{"formula": "Zn at the Σ9 (221)[1-10] symmetric tilt grain boundary in fcc Cu", "case": "substituting on the most open Cu site, one solute atom per 0.77 nm²", "xc": "r²SCAN", "remark": "this method missed its lab check", "impurity segregation energy with respect to the substitutional position in bulk Cu (negative = attractive) [eV]": -0.04}
{"formula": "Si at the coincidence interface of Cu(111) with Ta-terminated WC-type TaN(0001)", "case": "most stable interstitial site, one solute atom per 0.66 nm², matched at 4:3 surface cells, rotated by 30°, TaN strained by -0.6% and -0.6%", "xc": "r²SCAN", "remark": "not checked against measurements; an idealized interface, with no sites tried inside the TaN", "impurity segregation energy with respect to the substitutional position in bulk Cu (negative = attractive) [eV]": 0.16}
{"formula": "Ru-doped Cu(111)/bcc Ta(110) coincidence interface", "case": "A = 0.78 nm² per solute, coincidence lattice of 14:10 surface meshes, azimuthal rotation 10.2°, Ta strained by 3.1% and -2.7%", "xc": "r²SCAN", "remark": "not checked against measurements; an idealized interface, with no sites tried inside the Ta", "energy change on moving the solute from a substitutional site in bulk Cu to the most stable segregation site [eV]": -1.23}
{"formula": "tin at the coincidence-lattice interface of copper (111) with the nitrogen-terminated (111) face of TiN", "case": "solute occupying an Cu site 0.8 Å from the interface plane, one per 0.66 nm², surface cells matched 4:3, rotated by 30°, TiN strained -2.4% and -2.4%", "xc": "r²SCAN", "remark": "not checked against measurements; an idealized interface, with no sites tried inside the TiN", "impurity segregation energy with respect to the substitutional position in bulk Cu (negative = attractive) [eV]": 0.61}
{"formula": "platinum segregated at the Cu(111)∥Ru(0001) coincidence interface", "case": "A = 0.72 nm² per solute, coincidence lattice of 13:12 surface meshes, azimuthal rotation 16.1°, Ru strained by -2.7% and -2.7%", "xc": "PBEsol", "remark": "not checked against measurements; an idealized interface, with no sites tried inside the Ru", "energy change on moving the solute from a substitutional site in bulk Cu to the most stable segregation site [eV]": 0.04}
{"formula": "Bi at the coincidence interface of Cu(111) with two sheets of graphene", "case": "one solute atom per 0.66 nm², matched at 12:13 surface cells, rotated by 16.1°, graphene strained by -1.5% and -1.5%", "xc": "rev-vdW-DF2", "remark": "not checked against measurements; an idealized interface, with no sites tried inside the graphene", "energy change on moving the solute from a substitutional site in bulk Cu to the most stable segregation site [eV]": -1.93}
{"formula": "F at the Cu(111)/β-Si₃N₄(0001) coincidence interface", "case": "1 solute per 0.50 nm², 9:1 surface unit cell match, twist angle 0°, Si₃N₄ strain -0.3% and -0.3%", "xc": "r²SCAN", "remark": "not checked against measurements; an idealized interface, with no sites tried inside the Si3N4", "energy change on moving the solute from a substitutional site in bulk Cu to the most stable segregation site [eV]": -2.69}
{"formula": "Ru at the Cu(111)/C-terminated 3C-SiC(1̄1̄1̄) coincidence interface", "case": "substituting at the Cu site of greatest compression, areal density one solute per 0.72 nm², 13:9 cell matching, rotation angle 13.9°, SiC in-plane strains of -1.4% and -1.4%", "xc": "r²SCAN", "remark": "not checked against measurements; an idealized interface, with no sites tried inside the SiC", "impurity segregation energy with respect to the substitutional position in bulk Cu (negative = attractive) [eV]": 0.18}